## Na6Cl5Br (P2/m)
HSE06@PBE results
calculated widest gap near the Fermi level: 5.999 eV
calculated gap between filled and empty levels: 5.999 eV

## Zr2TiN3 (P-3m1), Hf substituting for Zr, 25% Hf
PBEsol results
density of states within about 0.4 eV of the Fermi level: 0.355 states/eV per atom

## InBP2 (R3m), substitutional Te impurity at the P site (Te(P)) (4-fold site), 1 out of 14
PBEsol results
substitution energy: 1.76 eV

## LiH (R-3m), Pb substituting for Li, under -2.4% of biaxial strain in the (111) plane, 1 in 16
PET-OMat-S (machine-learned potential) results
substitution energy: 4.60 eV

## Li7Pb2 (Cmmm), substitutional Cd impurity at the Pb site (Cd(Pb)) (next to 13 Li and 1 Pb), 1 out of 8
PBE results
remark: doubtful
substitution energy: 0.50 eV

## corundum-type Ga2O3, (0001) surface plane, 6.7-Å-thick slab
SCAN results
electron affinity: 3.71 eV
measured: Ga2O3 (C2/m): electron affinity = 4 eV

## WMo (Imma), (010) surface, 8.9 Å film
PBE results
remark: doubtful
density of states within about 0.2 eV of the Fermi level: 0.921 states/eV per atom

## Nb3VC2 (P3m1), (11-20) surface plane, 4.6-Å-thick slab
PET-OMAD-S (machine-learned potential) results
surface energy: 3.02 J/m2

## Ti2Pt3Se10 (P-3m1), Al substituting for Pt (site 1 of 2), 16.7% Al
rev-vdW-DF2 results
density of states within about 0.4 eV of the Fermi level: 0.348 states/eV per atom

## Ga3AsSb2 (Imm2), (100) surface, 8.4 Å film
PBEsol results
electron affinity: 4.00 eV

## YbH2 (Pnma), (110) surface plane, 7.4-Å-thick slab
HSE06 results
remark: 4f levels left out
calculated smallest direct gap: 3.673 eV

## KAgBr2 (P-3m1), (10-10) surface plane, 3.7-Å-thick slab
r²SCAN results
mean distance to the nearest neighbour: 2.897 Å
distance between the film's outermost nuclei: 1.882 Å
shortest distance between two atoms: 2.806 Å

## ordered Sn0.125Ge0.125Si0.75 (Cm)
r2SCANh results
remark: doubtful: it includes the strain energy of another functional's geometry
energy of mixing from GeSi3 and SnSi3 in the C2/m structure: 3.363 meV/atom

## ordered W0.5Mo0.5Te2 (Cm)
vdW-DF-cx results
hole mass (harmonic mean over directions): 1.366 m_e

## SrAl4 (I4/mmm), (100) surface, 8.8 Å film
PBE+D3 results
remark: doubtful: it includes the strain energy of another functional's geometry
surface energy: 0.98 J/m2

## TaNb2CN2 (P-6m2), neutral C monovacancy (V(C)), +1.5% biaxial epitaxial strain on (0001) (ordered-phase indexing), 24-atom simulation cell
optB88-vdW results
density of states within about 0.4 eV of the Fermi level: 0.345 states/eV per atom

## ordered CsPbBr0.25Cl2.75 (Pm)
MS2 results
remark: doubtful: it includes the strain energy of another functional's geometry
energy of mixing from CsPbBr3 and CsPbCl3 in the Pnma structure: 0.533 meV/atom

## Co2Pd3PtNi2 (Amm2)
PBEsol results
volume: 12.7 Å³/atom

## CaMnF4 (I4/mcm), substitutional Ba impurity at the Ca site (Ba(Ca)), 1 out of 4
HSEsol results
calculated widest gap near the Fermi level: 4.845 eV
calculated gap between filled and empty levels: 4.845 eV
net spin moment of the cell: 20 μB
largest spin moment on one atom: 4.204 μB

## TaNbO5 (P2/m)
PBEsol results
lattice constant a: 5.678 Å
lattice constant b: 3.557 Å
lattice constant c: 12.02 Å
density: 4.841 g/cm³
mean distance to the nearest neighbour: 1.851 Å
β of the conventional cell: 90.08 °

## monoclinic HfO2 (P21/c), (001) surface, 10.3 Å film
r2SCAN+rVV10 results
ionization energy: 7.44 eV

## PdNiSi2 (Pmn21), (010) surface plane, 5.4-Å-thick slab
WC results
work function: 4.87 eV

## YVO4 (I41/amd), (110) surface, 7.5 Å film
PBEsol results
electron affinity: 4.79 eV

## NbMo2CN2 (P3m1)
PET-OMAD-S (machine-learned potential) results
volume: 10.3 Å³/atom